Formula & Symmetry & Case & Method & Remark & Result \\
\hline
elpasolite cesium sodium lanthanum chloride & - & Ca dopant on a Na site (CaNa), 1 out of 4 & DFT (r2SCAN) & - & cell length a 11.01 Å; average distance from the dopant site to its 6 nearest neighbors 2.694 Å; relative change in mean atomic volume 0.872 % \\
CaLa$_2$Si$_2$ & P4/mbm & neutral vacant La site (VLa), 30-atom cell, μ$_i$ = μ$_i$(pure element) & hybrid DFT (HSE06) & doubtful: it includes the strain energy of another functional's geometry & energy of formation 3.75 eV \\
IrAu$_2$Zn$_5$ & C2/m & neutral B interstitial defect (B$_{i}$), 32 atoms/cell & hybrid DFT (HSE06) & - & density of states within about 0.4 eV of the Fermi energy 0.225 states/eV per atom \\
(010) magnesium sesquicarbide surface & C2/m & t$_{film}$ = 11.6 Å & DFT (r2SCAN) & - & VBM depth below vacuum 4.26 eV \\
EuIr$_2$Si$_2$ & I4/mmm & - & MGGAC & - & density of states within about 0.2 eV of the Fermi energy 0.517 states/eV per atom; spin polarization ratio near the Fermi energy 43.25 %; maximum spin magnetic moment on a single atom 6.394 Bohr magnetons \\
(010) SnSi$_6$C surface & Cm & t$_{film}$ = 5.5 Å & DFT-PBEsol & - & electron affinity (EA) 4.82 eV \\
InAl$_3$As$_4$ & I2$_1$2$_1$2$_1$ & neutral vacant Al site (VAl) (site 1 of 3), 32-atom cell, μ$_i$ = μ$_i$(pure element) & hybrid DFT (HSE06) & doubtful: it includes the strain energy of another functional's geometry & energy of formation 4.87 eV \\
Au$_5$CuBi$_4$ & I4 & - & DFT-PBEsol & - & E$_{form}$ -0.01 eV per atom \\
Cu$_4$Si & I4/m & - & PET-OMAD-S (machine-learned potential) & - & V/N 11.5 Å^3/atom \\
(100) Th$_2$Pd$_2$In surface & P4/mbm & t$_{film}$ = 7.8 Å & DFT (r2SCAN) & - & nearest-neighbor distance averaged over all atoms 2.899 Å; film thickness (nucleus to nucleus) 6.191 Å; minimum distance between any two atoms 2.806 Å \\
HfTiS2Se2 & C2/m & sheet, 2 layers & r2SCAN+D3(BJ) & - & computed energy band gap 0.28 eV \\
SrPt$_3$P & C2/m & - & hybrid DFT (HSE06) & - & density of states within about 0.4 eV of the Fermi energy 0.322 states/eV per atom \\